{"formula": "La2In3Sn3", "sg": "Pmmm", "xc": "r²SCAN", "In 5p PDOS per atom integrated over occupied states": 1.8, "normalized first moment of the occupied In 5p projected density of states about E_F [eV]": -2.84, "Sn 5s PDOS per atom integrated over occupied states": 1.4, "normalized first moment of the occupied Sn 5s projected density of states about E_F [eV]": -6.98, "Sn 5p PDOS per atom integrated over occupied states": 2.4, "normalized first moment of the occupied Sn 5p projected density of states about E_F [eV]": -2.48}
{"formula": "Au4 Hf3", "sg": "I4/mmm", "xc": "r²SCAN", "Hf 5d PDOS per atom integrated over occupied states": 3.1, "normalized first moment of the occupied Hf 5d projected density of states about E_F [eV]": -2.49, "Au 5d PDOS per atom integrated over occupied states": 9.5, "normalized first moment of the occupied Au 5d projected density of states about E_F [eV]": -5.39}
{"formula": "Ba3 Ga4 Pt4", "sg": "Cmcm", "xc": "r²SCAN", "Ga 4p PDOS per atom integrated over occupied states": 2.3, "normalized first moment of the occupied Ga 4p projected density of states about E_F [eV]": -3.38}
{"formula": "Mg2Au6Ga", "sg": "P42/mnm", "xc": "r²SCAN", "Au 5d PDOS per atom integrated over occupied states": 9.8, "normalized first moment of the occupied Au 5d projected density of states about E_F [eV]": -4.92, "Ga 4s PDOS per atom integrated over occupied states": 1.4, "normalized first moment of the occupied Ga 4s projected density of states about E_F [eV]": -7.20, "Ga 4p PDOS per atom integrated over occupied states": 2.8, "normalized first moment of the occupied Ga 4p projected density of states about E_F [eV]": -4.32}
{"formula": "Ag2 Cl8 Np1 Pb1", "sg": "P-1", "xc": "r2SCAN+U", "Np 5f PDOS per atom integrated over occupied states": 3.8, "barycentre of the filled part of the Np 5f band referenced to the valence band edge E_v [eV]": -1.89, "Cl 3p PDOS per atom integrated over occupied states": 5.4, "barycentre of the filled part of the Cl 3p band referenced to the valence band edge E_v [eV]": -2.77}
{"formula": "C5H6AgN3O3", "sg": "P1", "xc": "r2SCAN+rVV10", "N 2p PDOS per atom integrated over occupied states": 3.2, "barycentre of the filled part of the N 2p band referenced to the valence band edge E_v [eV]": -6.33, "H 1s PDOS per atom integrated over occupied states": 0.6, "barycentre of the filled part of the H 1s band referenced to the valence band edge E_v [eV]": -6.89}
{"formula": "Ca2 Ge3 Rh4 Sn1", "sg": "P-4m2", "xc": "r²SCAN", "Ge 4s PDOS per atom integrated over occupied states": 1.5, "normalized first moment of the occupied Ge 4s projected density of states about E_F [eV]": -9.27, "Ge 4p PDOS per atom integrated over occupied states": 2.9, "normalized first moment of the occupied Ge 4p projected density of states about E_F [eV]": -3.62}
{"formula": "Ga2 Ni5 Rh1", "sg": "Pbam", "xc": "r²SCAN", "Ni 3d PDOS per atom integrated over occupied states": 8.8, "normalized first moment of the occupied Ni 3d projected density of states about E_F [eV]": -1.88, "Rh 4d PDOS per atom integrated over occupied states": 8.4, "normalized first moment of the occupied Rh 4d projected density of states about E_F [eV]": -2.77, "Ga 4s PDOS per atom integrated over occupied states": 1.3, "normalized first moment of the occupied Ga 4s projected density of states about E_F [eV]": -7.48}
{"formula": "Br7 Pu2 Tl2", "sg": "Cmmm", "xc": "r2SCAN+U", "Br 4p PDOS per atom integrated over occupied states": 5.3, "normalized first moment of the occupied Br 4p projected density of states about E_F [eV]": -4.30}
{"formula": "Ge1 Na4 Sn1 Zn2", "sg": "Amm2", "xc": "r²SCAN", "Zn 3d PDOS per atom integrated over occupied states": 10, "normalized first moment of the occupied Zn 3d projected density of states about E_F [eV]": -7.49, "Sn 5s PDOS per atom integrated over occupied states": 1.7, "normalized first moment of the occupied Sn 5s projected density of states about E_F [eV]": -6.95, "Sn 5p PDOS per atom integrated over occupied states": 4.0, "normalized first moment of the occupied Sn 5p projected density of states about E_F [eV]": -1.61}
{"formula": "Mo1 Sn2 Ti3", "sg": "Cmmm", "xc": "r²SCAN", "Sn 5p PDOS per atom integrated over occupied states": 3.0, "normalized first moment of the occupied Sn 5p projected density of states about E_F [eV]": -3.42}
{"formula": "Ca2SeAt2", "sg": "R-3m", "xc": "r2SCAN+rVV10", "Se 4p PDOS per atom integrated over occupied states": 5.4, "barycentre of the filled part of the Se 4p band referenced to the valence band edge E_v [eV]": -1.90, "At 6p PDOS per atom integrated over occupied states": 5.6, "barycentre of the filled part of the At 6p band referenced to the valence band edge E_v [eV]": -1.39}
{"formula": "Am2 Ga1 O7 Sb1", "sg": "Imma", "xc": "r²SCAN", "Ga 4s PDOS per atom integrated over occupied states": 0.5, "barycentre of the filled part of the Ga 4s band referenced to the valence band edge E_v [eV]": -7.21, "Ga 4p PDOS per atom integrated over occupied states": 0.8, "barycentre of the filled part of the Ga 4p band referenced to the valence band edge E_v [eV]": -5.40, "Am 6d PDOS per atom integrated over occupied states": 1.1, "barycentre of the filled part of the Am 6d band referenced to the valence band edge E_v [eV]": -5.03}
{"formula": "Cs2PbZr3O8", "sg": "R3m", "xc": "r²SCAN", "Zr 4d PDOS per atom integrated over occupied states": 1.8, "barycentre of the filled part of the Zr 4d band referenced to the valence band edge E_v [eV]": -2.73, "O 2p PDOS per atom integrated over occupied states": 5.0, "barycentre of the filled part of the O 2p band referenced to the valence band edge E_v [eV]": -1.82}
{"formula": "Cu1 Ge2 La1 Pt1", "sg": "I-4m2", "xc": "r²SCAN", "Cu 3d PDOS per atom integrated over occupied states": 9.7, "normalized first moment of the occupied Cu 3d projected density of states about E_F [eV]": -3.17, "Ge 4s PDOS per atom integrated over occupied states": 1.4, "normalized first moment of the occupied Ge 4s projected density of states about E_F [eV]": -9.08, "Ge 4p PDOS per atom integrated over occupied states": 3.0, "normalized first moment of the occupied Ge 4p projected density of states about E_F [eV]": -3.41}
{"formula": "K4 O12 Pb1 U3", "sg": "Im-3m", "xc": "r²SCAN", "U 6d PDOS per atom integrated over occupied states": 1.7, "barycentre of the filled part of the U 6d band referenced to the valence band edge E_v [eV]": -3.52, "U 5f PDOS per atom integrated over occupied states": 2.5, "barycentre of the filled part of the U 5f band referenced to the valence band edge E_v [eV]": -2.32, "O 2p PDOS per atom integrated over occupied states": 4.6, "barycentre of the filled part of the O 2p band referenced to the valence band edge E_v [eV]": -2.50}